AlSb (F-43m) with C on 6.25% of the Sb sites (1.1×10²¹ cm⁻³), periodic array of neutral dopants, at the undoped r2SCAN+rVV10 lattice, no spin-orbit coupling
functional: LAK on r2SCAN geometries
remark: not checked against measurements
energy of the L valley above the CBM (undoped): 0.216 eV
energy of the Γ valley above the CBM (undoped): 0.705 eV

GaSb (F-43m) with Sn replacing 1.56% of the Ga atoms (2.7×10²⁰ cm⁻³), periodic array of neutral dopants, at the undoped r2SCAN+rVV10 lattice, no spin-orbit coupling
functional: TASK on r2SCAN geometries
remark: not checked against measurements
energy of the L valley above the CBM (undoped): 0.217 eV
doping-induced change in the conduction valley offset EL − Ec: 0.016 eV
position of the conduction band's Δ minimum (k = 0.81 ΓX) with respect to Ec before doping: 0.670 eV
doping-induced change in the Δ-valley energy (k = 0.81 ΓX) relative to the conduction band edge: -0.013 eV

GaP (F-43m) with In replacing 3.12% of the Ga atoms (7.7×10²⁰ cm⁻³), periodic array of neutral dopants, at the undoped r2SCAN lattice, no spin-orbit coupling
functional: r²SCAN
remark: not checked against measurements
energy of the L valley above the CBM (undoped): 0.184 eV
doping-induced change in the conduction valley offset EL − Ec: -0.007 eV
energy of the Γ valley above the CBM (undoped): 0.486 eV
doping-induced change in the conduction valley offset EΓ − Ec: -0.001 eV

SiGe (F-43m) with Zn replacing 3.12% of the Si atoms (7.3×10²⁰ cm⁻³), ordered alloy, periodic array of neutral dopants, at the undoped r2SCAN lattice, no spin-orbit coupling
functional: r²SCAN
remark: not checked against measurements
energy of the L valley above the CBM (undoped): 0.421 eV
doping-induced change in the conduction valley offset EL − Ec: 0.013 eV